Computed values

According to PBEsol + Boltzmann transport with a constant mean free path, LuNi4Sn (space group F-43m) (r2SCAN structure) (remark: the same calculation in r2SCAN missed its lab check) has an ordinary RH (295 K, B → 0) of -0.386 ×10⁻¹⁰ m³/C.

According to r²SCAN with spin–orbit coupling + Boltzmann transport with a constant mean free path, Zr6PtSb2 (space group P-62m) (r2SCAN structure) (remark: the same calculation in r2SCAN missed its lab check; so anisotropic that a polycrystal's value can lie far from the mean) has an ordinary RH at 295 K (H ∥ a, low-field limit, negative if electron-like) of -0.013 ×10⁻¹⁰ m³/C, a low-field ordinary Hall coeff. (295 K, B ∥ c, n-type negative) of 21.4 ×10⁻¹⁰ m³/C and an ordinary Hall coefficient R0 in the weak-field limit at 295 K, averaged over directions (negative for electron-like carriers) of 7.13 ×10⁻¹⁰ m³/C.

According to LAK + Boltzmann transport with a constant relaxation time, YCBr (space group C2/m) (r2SCAN structure, axes b < a < c) (remark: the same calculation in r2SCAN missed its lab check on Hall coefficients for a constant mean free path; without dispersion, so weakly bound layers or chains may lie too far apart; so anisotropic that a polycrystal's value can lie far from the mean; numerically unsure, as it hardly conducts in one direction) has an ordinary Hall coefficient R0 in the weak-field limit at 295 K, averaged over directions (negative for electron-like carriers) of -2.10 ×10⁻¹⁰ m³/C.

According to HSE06 + Boltzmann transport with a constant mean free path, MgGa₂ (space group No. 194) (relaxed using the r2SCAN functional) (remark: the same calculation in r2SCAN missed its lab check) has an ordinary RH at 295 K (H ∥ a, low-field limit, negative if electron-like) of -4.68 ×10⁻¹⁰ m³/C, a low-field ordinary Hall coeff. (295 K, B ∥ c, n-type negative) of -3.20 ×10⁻¹⁰ m³/C and an ordinary Hall coefficient R0 in the weak-field limit at 295 K, averaged over directions (negative for electron-like carriers) of -4.18 ×10⁻¹⁰ m³/C.